Calculated properties

We ran r²SCAN+rVV10 on FrRaNbS4 (P21/m) and found that its nearest neighbours (Nb–S) is 2.26 Å, its nearest neighbours (Ra–S) is 3.26 Å and its nearest neighbours (Fr–S) is 3.64 Å.
When FeRhPd2Pt2 (Pmc21) is calculated with r2SCAN, the nearest neighbours (Fe–Pt) is 2.65 Å, the nearest neighbours (Rh–Pt) is 2.69 Å, the nearest neighbours (Pd–Pt) is 2.70 Å and the nearest neighbours (Pd–Pd) is 2.73 Å.
We ran r2SCAN on ScPtZnIn (F-43m) and found that its nearest neighbours (Pt–In) is 2.84 Å, its nearest neighbours (Sc–Pt) is 2.84 Å and its nearest neighbours (Sc–Zn) is 2.84 Å.
We ran r2SCAN on LiB2PO6 (C2/c) and found that its nearest neighbours (B–O) is 1.44 Å, its nearest neighbours (P–O) is 1.53 Å and its nearest neighbours (Li–O) is 1.93 Å.